First-principles data

ωB97M-V//ωB97X-D3(BJ) gives the gas-phase dissociation WOCl4(thf)⁻ → WOCl3(thf) + Cl⁻ (thf: tetrahydrofuran) (remark: not checked against measurements) a ΔE$_{diss}$(0 K) of 2.27 eV.

ωB97M-V//ωB97X-D3(BJ) predicts that the gas-phase dissociation Hf(OMe)3(OSiMe3)⁻ → Hf(OMe)3⁻ + OSiMe3 (remark: not checked against measurements; the ion is at best metastable) has a ΔE$_{diss}$(0 K) of 5.02 eV.

ωB97M-V//ωB97X-D3(BJ) gives the gas-phase dissociation NiH(dmamp)⁻ → Ni(dmamp) + H⁻ (dmamp: 1-dimethylamino-2-methyl-2-propoxo) (remark: not checked against measurements) a ΔE$_{diss}$(0 K) of 2.94 eV.

ωB97M-V//ωB97X-D3(BJ) predicts that the gas-phase dissociation Te(OH)(OtBu)⁻ → Te(OH) + OtBu⁻ (remark: not checked against measurements) has a ΔE$_{diss}$(0 K) of 1.70 eV.

ωB97M-V//ωB97X-D3(BJ) predicts that the gas-phase dissociation Ni(CO)3(CNMe)⁻ (in loosely held pieces) → Ni(CO)2(CNMe)⁻ + CO (CNMe: methyl isocyanide) (remark: not checked against measurements; the double hybrid and the other functionals disagree) has a ΔE$_{diss}$(0 K) of 0.75 eV.

ωB97M-V//ωB97X-D3(BJ) predicts that the gas-phase dissociation Pt(CO)3(SMe2)⁺ → Pt(CO)3 + Me2S⁺ (remark: not checked against measurements) has a ΔE$_{diss}$(0 K) of 1.70 eV.

ωB97M-V//ωB97X-D3(BJ) gives the gas-phase dissociation GeMe3(NiPr2)⁺ → GeMe3 + NiPr2⁺ (rearranged) (remark: not checked against measurements) a ΔE$_{diss}$(0 K) of 0.77 eV.

ωB97M-V//ωB97X-D3(BJ) predicts that the gas-phase dissociation Co(CO)(NO)(py)⁻ → Co(CO)(py) + NO⁻ (py: pyridine) (remark: not checked against measurements; spin-contaminated) has a ΔE$_{diss}$(0 K) of 2.38 eV.

ωB97M-V//ωB97X-D3(BJ) predicts that the gas-phase dissociation TeCl(NEt2)⁺ → Te(NEt2) + Cl⁺ (remark: not checked against measurements; the ion is at best metastable) has a ΔE$_{diss}$(0 K) of 8.06 eV.

ωB97M-V//ωB97X-D3(BJ) gives the gas-phase dissociation SiI(NMe2)2⁺ → SiI(NMe2) + NMe2⁺ (rearranged) (remark: not checked against measurements) a ΔE$_{diss}$(0 K) of 1.98 eV.

ωB97M-V//ωB97X-D3(BJ) gives the gas-phase dissociation Co(SiH3)(CO)4⁺ → Co(SiH3)(CO)3⁺ (rearranged) + CO (remark: not checked against measurements; far from the other functionals; the double hybrid and the other functionals disagree) a ΔE$_{diss}$(0 K) of 0.89 eV.

ωB97M-V//ωB97X-D3(BJ) gives the gas-phase dissociation Co(vtms)(CO)2(NO)⁺ → Co(CO)2(NO) + SiMe3(vinyl)⁺ (vtms: vinyltrimethylsilane) (remark: not checked against measurements; spin-contaminated) a ΔE$_{diss}$(0 K) of 3.29 eV.

ωB97M-V//ωB97X-D3(BJ) gives the gas-phase dissociation TaCl4(hfac)⁻ → TaCl3(hfac)⁻ + Cl (hfac: hexafluoroacetylacetonato) (remark: not checked against measurements) a ΔE$_{diss}$(0 K) of 3.83 eV.

ωB97M-V//ωB97X-D3(BJ) predicts that the gas-phase dissociation SbH(NEtMe)2⁻ → SbH(NEtMe)⁻ + NEtMe (remark: not checked against measurements; the ion is at best metastable) has a ΔE$_{diss}$(0 K) of 0.96 eV.

ωB97M-V//ωB97X-D3(BJ) predicts that the gas-phase dissociation Cu(nacnac)(CNMe)⁻ → Cu(CNMe) + nacnac⁻ (CNMe: methyl isocyanide, nacnac: N,N'-dimethyl-2,4-pentanediiminato) (remark: not checked against measurements; the ion is at best metastable; a dipole-bound anion wouldn't show in this basis) has a ΔE$_{diss}$(0 K) of 2.35 eV.

ωB97M-V//ωB97X-D3(BJ) predicts that the gas-phase dissociation S(NHMe)(NEtMe)⁺ → S(NHMe)⁺ + NEtMe (remark: not checked against measurements) has a ΔE$_{diss}$(0 K) of 2.98 eV.